Compound & Symmetry & Case & Method & Result \\
\hline
YbCu2Si2 & - & (100)-oriented film, ca. 8 Å thick, outermost copper exchanged for gold & DFT (PBEsol) & mean NN distance 2.459 Å; out-of-plane distance between the outermost atoms 6.495 Å; first-neighbor distance from a substitutional site to the film's host atoms 2.376 Å \\
CrPtPdNi & No. 22 & Ni(Pt)×, periodic cell with 32 atoms & DFT (PBEsol) & mean outward relaxation of the nearest neighbours around the defect -0.041 Å; greatest distance moved by any host atom 0.049 Å \\
PdAu2Cu2Zn2 & - & (001)-oriented film, slab thickness of about 12 Å, indexed in the ordered cell, Au atoms nearest the surface replaced with In & HSE06 hybrid DFT & density of states within about 0.2 eV of the Fermi energy 0.284 states/eV per atom \\
Cd6S5Se & No. 21 & - & PET-OMAD-S (machine-learned potential) & V/N 25.3 Å3/atom \\